First-principles data

PBE0-D3(BJ)/SMD//B3LYP-D4 with no outer waters run on aqueous conversion of [Zn(NO2)(H2O)4]⁺ (distorted octahedral, singlet, ligand bound by 2 O) to [Zn(NO2)(H2O)3]⁺ (trigonal bipyramidal, singlet, ligand bound by 2 O), balanced by liquid water; ligand, in any protonation state: nitrite (remark: not checked against measurements) finished: standard Gibbs energy change (ΔG°, 25 °C) = 7.2 kJ mol⁻¹
r2SCAN+rVV10 run on 3R-molybdenum(IV) sulfide (space group #160), La substitutional on Mo finished: d_min(La–S), q = -2 = 2.68 Å, off-centre displacement of the La atom at charge -2 = 0.03 Å, d_min(La–S), q = -3 = 2.68 Å, off-centre displacement of the La atom at charge -3 = 0.05 Å
r2SCAN+rVV10 run on Ti-alloyed polar Pca2₁ HfO2 with Ti on 6.25% of cation sites, (111) film at -3% biaxial strain, one quasi-random Hf30Ti2O64 cell, single domain, axis 1 the long one and 3 along the polarization as counted from fluorite (remark: not checked against measurements) finished: piezoelectric modulus e33 = -2.05 C/m², piezoelectric modulus e31 = -1.23 C/m², piezoelectric modulus e32 = -1.77 C/m², piezoelectric modulus e15 = -0.16 C/m², piezoelectric modulus e24 = 0.79 C/m²
TASK on r2SCAN geometries run on InGaZnO4 in the R3m structure with 25% La occupancy of the In positions (dopant density 3.1×10²¹ cm⁻³), crystal with Ga and Zn in separate layers, periodic array of neutral dopants, at the undoped r2SCAN lattice, no spin-orbit coupling (remark: the same calculation in HSE06 missed its lab check) finished: calculated change in the gap between the host-like VBM and CBM on doping = 0.321 eV
transition-state theory on rev-vdW-DF2//r2SCAN+rVV10 run on bare Cu(111), reaction [C4H9S]* + Hf(NMe2)4 → NMe2* + [C4H9S]Hf(NMe2)3 (Hf(NMe2)4 = tetrakis(dimethylamido)hafnium) at a full inhibitor layer of butanethiol (bound by BuSH → C4H9S* + ½ H2; 6.1 per nm²), less one molecule per cell,, 1.48 nm² cell, gas at 10 Pa (remark: not checked against measurements; a surface atom is drawn up, over an unknown barrier; an inhibitor lifts off the surface, over an unknown barrier; from a constrained structure, not a true saddle; the final products' energy is unknown; with estimated vibrations) finished: log10 of net reaction events per site per second at 150 °C, disregarding competing reactions = -38.7, log10 of net reaction events per site per second at 250 °C, disregarding competing reactions = -32.4, log10 of net reaction events per site per second at 350 °C, disregarding competing reactions = -28.0
rev-vdW-DF2//r2SCAN+rVV10 run on TiN(111) with a full monolayer of O at the next-layer N lattice sites and 1/3 ML H bonded to O, reaction O-H* + Ru(chd)(CO)3 → O-Ru(CO)3(chd·H)* (Ru(chd)(CO)3 = tricarbonyl(1,3-cyclohexadiene)ruthenium), 0.93 nm² cell (remark: r2SCAN+rVV10 missed its lab check on barriers) finished: barrier height measured from the adsorbed state = 2.22 eV, ΔE‡ relative to the separated reactants = 1.48 eV
r2SCAN meta-GGA run on an O vacancy near the interface of amorphous HfO2 on amorphous Al2O3, 0.5 Å into the amorphous Al2O3 from interface 2, at a site bonded to 2 Al + 1 Hf (remark: one site in one model; a nearby site is lower; a lower state of another sort isn't counted; not converged with the cell's size; a lower structure may be missing; the same calculation in HSE06 missed its lab check) finished: spacing of the (q/q−1) and (q+1/q) charge transition levels, U_eff = ε(q/q−1) − ε(q+1/q), at q = +1 = -0.05 eV
GGA-PBEsol run on AuCd-type IrMo, r2SCAN structure, axes b < a < c finished: (ρ₀λ)_a, constant mean free path = 6.33 ×10⁻¹⁶ Ω m², ρλ along the b axis at constant λ = 6.18 ×10⁻¹⁶ Ω m², ρλ along the c axis at constant λ = 8.39 ×10⁻¹⁶ Ω m², ρ·λ (constant-MFP model, with ρ taken as 3/Tr σ) = 6.83 ×10⁻¹⁶ Ω m²